DFT results

At the HSE06 (partly with r2SCAN force constants) + T-matrix and Boltzmann transport level, interstitial Ni in wurtzite AlN (space group P63mc) (charge +1, 1 unpaired electron, no free-carrier scattering, 1e20 defects/cm³) (remark: the same calculation in r2SCAN missed its lab check on dopants that give free carriers; the defect's scattering is probably a little low; leaves out scattering by the defect's spin or reorientation) shows a phonon thermal conductivity normal to the c-axis at 300 K of 115 W/m-K and a lattice thermal conductivity along the c axis at 300 K of 117 W/m-K.
At the HSE level, Te on O's site in wurtzite ZnO (space group P63mc) (charge +1, spin 1/2, about C1 symmetry, nucleus: O with 4 Zn at 1.94 to 2.00 Å, 3.37 Å from the atom with the most spin) shows an isotropic ¹⁷O HFCC of -18.6 MHz, an anisotropic part b of the ¹⁷O hyperfine interaction (A∥ = a_iso + 2b) of -9.49 MHz, a CQ(¹⁷O) of -0.94 MHz, a η_EFG of 0.27, a local spin population from Voronoi analysis of 0.059 electrons and a PAW-sphere s spin population of the atom of 0.003 electrons.
According to r²SCAN, 4H-SiC (P63mc) with V on 2.78% of the C sites (1.3×10²¹ cm⁻³) (periodic array of neutral dopants, site beside 4 Si (hexagonal), at the undoped r2SCAN lattice, site symmetry m, no spin-orbit coupling) (remark: not checked against measurements; another form is close in energy, and other methods may prefer it) has a percentage contribution of vanadium to the conduction band minimum (CBM) of 10 % and an exchange splitting of the conduction band minimum (minority minus majority spin) of -0.002 eV.
According to PBEsol + Landauer transport, the Σ21 (111) twist grain boundary in fcc Ag (remark: the same calculation in r2SCAN missed its lab check) has an area-normalized resistance of 0.0997 fΩ m², an electron reflection coefficient R (mean) of 7.91 % and a Landauer–Büttiker conductance per unit area of 0.7933 ×10¹⁵ S/m².
At the HSE06 ΔSCF on r2SCAN+rVV10 geometries level, a C atom (in C6H18N3Ti; bonded to 3 H and N; one of 6 alike) of the adsorbed product of the step O-H* + Ti(NMe2)4 → O-Ti(NMe2)3* + HNMe2 on a-InGaZnO4 (6.9 OH/nm²) (coverage = 0.86/nm2) (remark: not checked against measurements; one small patch, and a learned potential made the glass; the surface is metastable, as it has a lower form; the product may have lower forms) shows a C 1s BE shift, ref. C bonded to 3 H and N in gaseous Ti(NMe2)4, averaged over 8 such atoms of -0.57 eV.
At the HSE06 on r2SCAN geometries level, a Ga atom (bonded to 4 O; 3.52 Å from the defect) at an O vacancy (charge 0; the missing O was bonded to 2 Ga and 1 Zn; nearest metals Ga at 1.4 Å, Ga at 1.7 Å, Zn at 2.1 Å, Ga at 3.5 Å and Ga at 3.8 Å) in amorphous Ga-Zn-O with Ga:Zn = 2:1 (remark: such values missed their lab check; a learned potential made the glass) shows a ⁷¹Ga quadrupole coupling constant (C_Q) of 16.2 MHz.
According to r2SCAN on HSE06 geometries, La-site Ni (Ni_{La}) in hexagonal La2O3 (space group #164) (charge +1, spin 2, about Cs symmetry, nucleus: O with 1 Ni at 1.87 Å and 3 La at 2.52 to 2.62 Å, 1.87 Å from the atom with the most spin) (remark: a lower, rearranged state exists) has a CQ(¹⁷O) of -3.58 MHz and a local spin population from Voronoi analysis of 0.264 electrons.
According to B2GP-PLYP-D3(BJ)//ωB97X-D3(BJ), gaseous SbCl3(OMe2) (name: trichloro(dimethyl ether)antimony) (remark: not checked against measurements) has a vertical IP of 9.88 eV, an ionization energy (adiabatic) of 9.26 eV, an EA_v of 0.08 eV, an adiabatic electron affinity for forming the anion as weakly bound fragments of 1.64 eV and a VDE (anion optimizes to a loose complex of fragments) of 3.65 eV.